First-principles data

When CaCoTeO5 (space group C2/c, #15) is calculated with r2SCAN meta-GGA, the net magnetic moment is 0.38 μB per atom.

When Co2Pd4NiPt (space group Pm, #6) is calculated with DFT (PBEsol), the net magnetic moment is 0.76 μB per atom.

We ran HSE06 hybrid DFT on a (11-20) thin film of IrCu3Al6 (approximately 8 Å thick, with Co on the outermost Al sites) and found that its net magnetic moment is 0.58 μB per atom.

We ran MS1 on Fe4Pt5 (space group I4/mmm) and found that its net magnetic moment is 1.63 μB per atom.

When the (100) surface of Eu2CN2Cl2 (space group C2/m, #12) (14.2 Å thick layer) is calculated with DFT (PBEsol), the net magnetic moment is 2.00 μB per atom.

When Co4Pd2PtMn2 (space group C2/m, #12) is calculated with r2SCAN meta-GGA, the net magnetic moment is 1.77 μB per atom.

When the (110) surface of Fe2AlSi (space group P4/mmm, #123) (3.9 Å thick layer) is calculated with DFT-LDA, the net magnetic moment is 0.84 μB per atom.

When the (101) surface of Co2TlSe2 (space group I4/mmm) (10.9 Å film) is calculated with DFT (PBEsol), the net magnetic moment is 0.00 μB per atom.